[PBEsol] HgGeO3 [#155], -1% biaxial strain parallel to (0001) (remark: doubtful): near-Fermi-level density of states (DOS, window half-width ≈ 0.2 eV) = 0.035 states/eV per atom
[PBE] L12 PtNi3, at the lattice parameters of PtCu3: near-Fermi-level density of states (DOS, window half-width ≈ 0.2 eV) = 1.669 states/eV per atom, average v_F = 2.146 10⁵ m/s, DOS spin polarization near E_F = -75.49 %, maximum site-projected spin moment = 0.727 Bohr magnetons
[PBE] Ti2GaC MAX phase [#194], under +5.4% shear between [0001] and [11-20]: near-Fermi-level density of states (DOS, window half-width ≈ 0.2 eV) = 0.348 states/eV per atom, strain energy = 12.87 meV/atom, tangential stress = 5.414 GPa
[PBE] Ag2SnPbI6 [P4/m] (remark: doubtful): near-Fermi-level density of states (DOS, window half-width ≈ 0.2 eV) = 0.012 states/eV per atom